Simulation summary

r2SCAN run on Ni2SiAs (space group Pbca, no. 61) finished: shear modulus of elasticity = 66.4 GPa, tensile modulus = 175 GPa, Poisson's ratio ν = 0.31, mass per unit volume = 6.96 g/cm^3, bulk modulus −V(∂P/∂V) = 157 GPa, universal anisotropy index A^U = 0.57
r2SCAN run on VFe4Ir (space group F-43m, no. 216) finished: magnitude of the V spin magnetic moment with spin-orbit coupling = 2.08 μ_B, magnitude of the Fe spin magnetic moment with spin-orbit coupling = 2.65 μ_B, magnitude of the Ir spin magnetic moment with spin-orbit coupling = 0.54 μ_B, total spin magnetic moment with spin-orbit coupling = 8.41 μB per formula unit